Calculated properties

With MACE-MPA-0 (machine-learned potential), we obtain for the (100) surface of FePdAs2Se2 (space group P21) (17.5 Å film) a surface energy σ of 0.66 J m-2.
Calculations on the (110) surface of zinc-blende ZnSe (space group F-43m) (6.1 Å film) with Stillinger-Weber (force field) yield a surface energy σ of 0.95 J m-2. As measured, it has a surface energy of 0.6 J/m² ((110) face, fracture energy, fracture experiments).